Q: What does r2SCAN on r2SCAN+rVV10 geometries give for a C atom (in C4H10AlO4; bonded to 3 H and C; one of 2 alike) of the adsorbed product of the step O-AlMe(OiPr)* + O3 → O-Al(OiPr)(CH2-OOOH)* (earlier: AlMe2(OiPr) monomer binds at O-H and loses Me as CH4) on α-cristobalite SiO2(101) with 4.9 single silanols per nm² (coverage 0.61 per nm²) (remark: the product may have lower forms)?
A: The ground-state q_Bader(C) is 0.04 e, the final-state partial charge on C from Bader analysis, including the charge of the core hole is -1.09 e, the Bader electrons gained by the adsorbate upon core-hole creation (overestimates the charge transfer) is 0.05 and the peak-to-peak variation of the initial-state carbon 1s shift among like atoms is 0.07 eV.